interstitial O in amorphous In-Ga-Zn oxide (In:Ga:Zn = 10:1:1) (at a site where it rests at charge 0 as a peroxide ion, with O bonded to Zn at 2.10 Å, In at 2.28 Å, and O bonded to In at 2.18 Å, In at 2.19 Å, In at 2.37 Å, Fermi level at the conduction band minimum, against ½O2) was studied in DD-PBE0 (remark: a learned potential made the glass; not checked against measurements, and a related check on crystals missed; one site in one model), where its charged-state formation energy (q = 0) equals 1.06 eV.
surface-bound Mo(NH)Cl5 on (001)-oriented, Mo/N-terminated beta-phase Mo2N was studied in r2SCAN+rVV10//rev-vdW-DF2 (remark: the same calculation in rev-vdW-DF2 missed its lab check; may include the slab's own magnetism; some starts fell apart, so it may be short-lived), where its formation energy w.r.t. Mo(s) + HCl(g) + NH3(g) + H2(g) equals -6.20 eV.
Within HISS, N on O's site in amorphous In-Ga-Zn oxide (In:Ga:Zn = 2:1:1) (at an O site originally bonded to In at 2.10 Å, In at 2.17 Å, In at 2.19 Å, In at 2.38 Å, Fermi level at the conduction band minimum, against ½N2 and ½O2) (remark: a learned potential made the glass; not checked against measurements, and a related check on crystals missed; one site in one model) is found to have a charged-state formation energy (q = -1) of 3.41 eV.
CH2C adsorbed on Si-terminated ZrSi2(021) (axes c < a < b) was studied in optB88-vdW//rev-vdW-DF2 (remark: the same calculation in rev-vdW-DF2 missed its lab check), where its E_form using CH4 gas and H2 gas as references equals 2.16 eV.
Within r2SCAN+rVV10//rev-vdW-DF2, Cu(cyclo[CCHCHCHCH]) adsorbed on Al-terminated θ-CuAl2(001) (remark: the same calculation in rev-vdW-DF2 missed its lab check) is found to have a formation energy referenced to solid Cu and gas-phase CH4 and H2 of 6.18 eV.
Within rev-vdW-DF2, SiHF2 adsorbed on Ru(0001) (remark: this method missed its lab check) is found to have a formation energy (gas-phase references: HF, SiH4, H2) of -4.40 eV.
Within HISS, interstitial F in amorphous In-Ga oxide (In:Ga = 3:1) (mean over sites, Fermi level at the conduction band minimum, against ½F2) (remark: a learned potential made the glass; not checked against measurements) is found to have a charged-state formation energy (q = -1) of -3.33 eV.
atomic Si adsorbed on Si-terminated C54-TiSi2(111) precovered with 8.8 Si per nm² (1.36 nm² cell) was studied in RPBE//rev-vdW-DF2 (remark: the same calculation in rev-vdW-DF2 missed its lab check on clean surfaces), where its E_form using SiH4 gas and H2 gas as references equals 0.62 eV.
O2 as a molecular interstitial in an amorphous oxide with cation composition In:Zn = 2:1 (at a site beside a void where it rests at charge 0 as a triplet O2 molecule, with O bonded to Zn at 2.18 Å, In at 2.62 Å, and O bonded to In at 2.59 Å, Fermi level at the conduction band minimum, against O2 gas) was studied in DD-PBE0 (remark: a learned potential made the glass; not checked against measurements, and a related check on crystals missed; without dispersion; one site in one model), where its charged-state formation energy (q = 0) equals 2.06 eV and its charged-state formation energy (q = -2) equals 0.60 eV.
Within HSE06 (relaxed in HSE06), one added water molecule (whole or as two hydroxyls) in amorphous In-Zn oxide (In:Zn = 1:3) (mean over sites beside voids, Fermi level at the conduction band minimum, against water vapour) (remark: a learned potential made the glass; not checked against measurements, and a related check on crystals missed; without dispersion) is found to have a formation energy (charge 0, as two hydroxyls) of -0.76 eV.
substitutional N at the O site in a-InGaZnO with In:Ga:Zn = 3:1:2 (parent site O, CN = 3: Ga 1.80 Å, In 2.07 Å, In 2.24 Å, Fermi level: CBM, references: ½N2, ½O2) was studied in DD-PBE0 (remark: a learned potential made the glass; not checked against measurements, and a related check on crystals missed; one site in one model), where its charged-state formation energy (q = +1) equals 5.09 eV and its charged-state formation energy (q = -1) equals 3.80 eV.
Within rev-vdW-DF2, CH3N* on Co/Si-terminated CoSi(100) (remark: this method missed its lab check) is found to have a formation energy (gas-phase references: CH4, NH3, H2) of 0.59 eV.